Computed values

At the r²SCAN level, Re solute atom at the [001] symmetric tilt Σ5 (210) grain boundary in face-centred cubic Cu (area per solute atom of 0.86 nm²) (remark: only its sign was checked against measurements) shows a Rice-Wang change in the work of separation per solute atom (negative if embrittling) (solute at its most stable site on either fracture surface) of -0.20 eV and a change in the work of separation per area (solute at its most stable site on either fracture surface) of -0.04 J/m².

According to harmonic transition-state theory on RPBE//rev-vdW-DF2, the reaction Co(iPr-amd)2* → Co(CH3CH(CH3)NC(CH2)NCH(CH3)CH3)(iPr-amd)* + H* on Co/Si-terminated CoSi2(110) (iPr-amd: N,N'-diisopropylacetamidinate) (remark: may be bound too weakly, as this method favours another spin; the barrier may be far too high, as the path may not begin at the reactant's lowest pose) has a log10 of the backward rate constant in s⁻¹ (300 °C, per site at unit coverages) of 3.2 and a log10 of the reaction probability per collision from the gas (300 °C) of -25.6.

At the HSE06 on r2SCAN geometries level, an In atom (with a share of the trapped electrons; neighbours O at 2.11, 2.15, 2.26 and 2.31 Å; nearest metal In at 2.86 Å; 4.88 Å from the defect) at interstitial H (charge -1; as a hydroxyl; nearest metals Zn at 2.2 Å, Zn at 2.2 Å, Zn at 2.6 Å, In at 2.7 Å and In at 2.9 Å) in amorphous InZnO_x (In/Zn = 1/2) (remark: such values missed their lab check, which had only other elements; a learned potential made the glass; it may ionize in a larger cell; metals trap two of the electrons, and in HSE06 such forms are almost never as stable as charge +1; the sign means little, as η is near 1) shows a quadrupole coupling C_Q of ¹¹⁵In of -197 MHz and a field-gradient asymmetry η of 0.94.

At the LAK on r2SCAN geometries level, an In atom (bonded to 6 O at 2.14 to 2.26 Å) in amorphous indium gallium zinc oxide with an atomic ratio of In:Ga:Zn = 4:1:1 (quenched structure 5, no defects) (remark: such values missed their lab check, which had only other elements; a learned potential made the glass; the sign means little, as η is near 1) shows a quadrupole coupling C_Q of ¹¹⁵In of 126 MHz.